Computed values

Task: estimate the DFT (LDA) result for VW2MoS8 (P3m1) (on the lattice of TaW2MoS8).
Answer: magnetic moment per atom 0.03 Bohr magnetons per atom

Task: estimate the r2SCANh result for MgMnTe2 (P-4m2) (+2.4% uniaxial strain along [001]).
Answer: magnetic moment per atom 0.00 Bohr magnetons per atom